{"formula": "cubic K2IrBr6", "case": "neutral vacant Ir site, supercell size: 36 atoms, reference: pure elements", "xc": "r²SCAN", "energy of formation [eV]": 5.1}
{"formula": "Cd1 Se1 Te7 Zn7", "sg": "Pm", "case": "neutral Zn-on-Te antisite (site 6 of 7), supercell size: 32 atoms, reference: pure elements", "xc": "r²SCAN+rVV10", "energy of formation [eV]": 3.2}
{"formula": "Co1 Ni1 Pt1 Si3", "sg": "R3m", "case": "neutral vacant Si site (next to 1 Co, 3 Ni, 3 Pt and 3 Si), supercell size: 24 atoms, reference: pure elements", "xc": "LDA", "remark": "doubtful: it includes the strain energy of another functional's geometry", "energy of formation [eV]": 2.6}
{"formula": "In3AlAs3Sb", "sg": "Pmm2", "case": "neutral In vacancy (next to 3 As and 1 Sb), 32-atom cell, from the pure elements", "xc": "r²SCAN+D4", "energy of formation [eV]": 3.6}
{"formula": "Bi2 Se3", "sg": "P2_1/m", "case": "neutral vacant Bi site (site 1 of 2), 40-atom supercell, Se-rich conditions", "xc": "optPBE-vdW", "remark": "doubtful: it includes the strain energy of another functional's geometry", "energy of formation [eV]": 1.5}
{"formula": "ordered AlP0.25Sb0.75", "sg": "R3m", "case": "neutral vacant Sb site (site 1 of 3), supercell size: 32 atoms, reference: pure elements", "xc": "r²SCAN", "energy of formation [eV]": 3.8}
{"formula": "C5 Nb2 Ta2 Ti1", "sg": "R3m", "case": "neutral vacant C site (next to 3 Nb and 3 Ti), supercell size: 40 atoms, reference: pure elements", "xc": "PBEsol", "energy of formation [eV]": 0.6}
{"formula": "Pt2 S3", "sg": "R-3m", "case": "neutral vacant S site (site 2 of 3), 30-atom supercell, S-rich conditions", "xc": "rev-vdW-DF2", "remark": "doubtful: it includes the strain energy of another functional's geometry", "energy of formation [eV]": 2.2}
{"formula": "As2 Nb3 P2 Ta1", "sg": "C2", "case": "neutral vacant As site (site 1 of 2), supercell size: 32 atoms, reference: pure elements", "xc": "PBEsol", "energy of formation [eV]": 4.1}
{"formula": "Ca1 Pd4 Sb3 Sr2", "sg": "P-4m2", "case": "neutral vacant Pd site (site 2 of 3), supercell size: 30 atoms, reference: pure elements", "xc": "optB88-vdW", "remark": "doubtful: it includes the strain energy of another functional's geometry", "energy of formation [eV]": 0.5}
{"formula": "Ca3Lu4O9", "sg": "R3", "case": "neutral Lu vacancy (site 1 of 4), 32-atom cell, from the pure elements", "xc": "r²SCAN", "energy of formation [eV]": 12.6}
{"formula": "Ga1 In5 P6", "sg": "C2", "case": "neutral vacant P site (site 1 of 3), supercell size: 36 atoms, reference: pure elements", "xc": "PET-OMat-S+D3(BJ) (machine-learned potential)", "energy of formation [eV]": 2.1}
{"formula": "Ge1 N1 Ti3", "sg": "Cmcm", "case": "neutral vacant Ti site (15-fold site), supercell size: 30 atoms, reference: pure elements", "xc": "r²SCAN+rVV10", "energy of formation [eV]": 3.4}
{"formula": "As3 Ga7 P2 Sb2", "sg": "P1", "case": "neutral vacant As site (site 3 of 3), supercell size: 28 atoms, reference: pure elements", "xc": "r²SCAN", "energy of formation [eV]": 3.4}
{"formula": "Br2 Cs1 Tl1", "sg": "R-3m", "case": "neutral Cs-on-Tl antisite, supercell size: 28 atoms, reference: pure elements", "xc": "r²SCAN+rVV10", "remark": "doubtful: it includes the strain energy of another functional's geometry", "energy of formation [eV]": -2.3}
{"formula": "Al1 Pd1 Sr2", "sg": "R3m", "case": "neutral Al-on-Pd antisite, supercell size: 28 atoms, reference: pure elements", "xc": "PET-OMat-S (machine-learned potential)", "energy of formation [eV]": 1.5}
{"formula": "Ga3 O2 Sc9", "sg": "P-3m1", "case": "neutral vacant Sc site (14-fold site), supercell size: 28 atoms, reference: pure elements", "xc": "PBEsol", "energy of formation [eV]": 1.4}